compound	theory	remark	density [g/cm3]	mean coordination	mean nearest-neighbour bond distance [angstrom]	formation energy relative to the pure elements [eV atom⁻¹]
amorphous Fe0.61Zr0.2P0.19	r2SCAN meta-GGA	a learned potential made the glass	6.863	11.9	2.704	-0.302